| Compound | Space group | Case | Functional | Elastic strain energy [meV/atom] | Mean biaxial stress (tension positive) [GPa] |
|---|---|---|---|---|---|
| Hf2AuCuSi4 | P-4m2, no. 115 | -0.8% biaxial strain in the (110) plane | PET-MAD-S 1.6 (machine-learned potential) | 1.728 | -2.156 |